DFT results

ordered Hf0.375Zr0.625N [P-1], neutral vacancy on the Zr sublattice (site 2 of 3), 32-site supercell
functional: DFT (r2SCAN)
average DOS within approximately ±0.4 eV of the Fermi level: 0.272 states/eV per atom

Ni2PdPt [R-3m], (11-20) slab, 8.0 Å thick layer
functional: hybrid DFT (HSE06)
average DOS within approximately ±0.2 eV of the Fermi level: 0.266 states/eV per atom
spin polarisation in the vicinity of the Fermi level: -24.59 %
largest single-site spin moment (m_max): 1.266 μB

SnZnIrSr [R3m], In replacing Sn, on 1 of 8 sublattice sites
functional: DFT (r2SCAN)
average DOS within approximately ±0.4 eV of the Fermi level: 0.434 states/eV per atom

SnGa2In [P4/nmm], (101) slab, 12.3 Å thick layer
functional: r2SCAN-L
electron work function: 4.06 eV